Simulation summary

orthorhombic RhCo3Ni (Imm2, no. 44)
functional: r2SCAN
density of states within about 0.4 eV of the Fermi level: 1.052 states/eV per atom
largest spin moment on one atom: 1.946 μB

rhombohedral Tl2SbBi (R3m, no. 160)
functional: r2SCAN
density of states within about 0.4 eV of the Fermi level: 0.186 states/eV per atom
energy relative to the P-4m2 order: 0.545 meV/atom

hexagonal VNiSb (P63/mmc, no. 194)
functional: PBEsol
density of states within about 0.4 eV of the Fermi level: 0.980 states/eV per atom
spin polarisation near the Fermi level: 11.25 %
shear modulus (Hill average): 59.64 GPa
Young's modulus (Hill average): 159.7 GPa
highest zone-centre vibration of the computed cell: 269.0 cm⁻¹
largest spin moment on one atom: 0.923 μB

monoclinic HfTa2Pt2S10 (C2/m, no. 12), at 3 GPa
functional: r²SCAN+D3(BJ)
density of states within about 0.4 eV of the Fermi level: 0.284 states/eV per atom

trigonal Cs2MoI3Br3 (P-3m1, no. 164), +2% biaxial strain in the (0001) plane
functional: r2SCAN
density of states within about 0.4 eV of the Fermi level: 0.489 states/eV per atom
spin polarisation near the Fermi level: 76.48 %
largest spin moment on one atom: 1.907 μB
energy relative to the unstrained cell: 2.581 meV/atom
mean in-plane stress, positive in tension: 0.562 GPa

Ni3PdPt4Pb4 (I4mm), +3% biaxial strain in the (100) plane, other dimensions held
functional: r2SCAN
density of states within about 0.4 eV of the Fermi level: 0.864 states/eV per atom
energy relative to the unstrained cell: 21.98 meV/atom
mean in-plane stress, positive in tension: 5.905 GPa

tetragonal Sc2CrNi9 (P4/mmm, no. 123)
functional: vdW-DF2
density of states within about 0.4 eV of the Fermi level: 0.935 states/eV per atom
spin polarisation near the Fermi level: 27.10 %
largest spin moment on one atom: 1.316 μB

SnGeC4 (P3m1)
functional: LDA
density of states within about 0.4 eV of the Fermi level: 0.227 states/eV per atom

rhombohedral Ti2Nb2CrN5 (R-3m, no. 166), R-3m order with 43% unlike pairs
functional: r2SCAN
density of states within about 0.4 eV of the Fermi level: 0.362 states/eV per atom
spin polarisation near the Fermi level: -5.36 %
largest spin moment on one atom: 2.521 μB

rhombohedral Re3TiS4Te4 (R3m, no. 160)
functional: MS0
density of states within about 0.4 eV of the Fermi level: 0.440 states/eV per atom

HfTiPd2Ni2Al2 (Pmn21), +2% biaxial strain in the (001) plane, other dimensions held
functional: PBEsol
density of states within about 0.4 eV of the Fermi level: 0.696 states/eV per atom
energy relative to the unstrained cell: 11.90 meV/atom
mean in-plane stress, positive in tension: 6.682 GPa

cubic Ni4AgSe8 (F-43m, no. 216), +2.4% uniaxial strain along [111]
functional: HSE06
density of states within about 0.4 eV of the Fermi level: 0.418 states/eV per atom
energy relative to the unstrained cell: 2.702 meV/atom
uniaxial stress, positive in tension: 1.809 GPa

FeCu3C6N6 (P-31m), on the lattice of FeAg3C6N6
functional: r2SCAN
density of states within about 0.4 eV of the Fermi level: 0.374 states/eV per atom
spin polarisation near the Fermi level: -69.85 %
largest spin moment on one atom: 0.659 μB

orthorhombic MgPb2 (Pnma, no. 62)
functional: LDA
density of states within about 0.4 eV of the Fermi level: 0.468 states/eV per atom

cubic CoNi5S8 (F-43m, no. 216)
functional: PBEsol
density of states within about 0.4 eV of the Fermi level: 0.576 states/eV per atom

trigonal Nb3SnS5Se3 (P3m1, no. 156)
functional: TASK
density of states within about 0.4 eV of the Fermi level: 0.466 states/eV per atom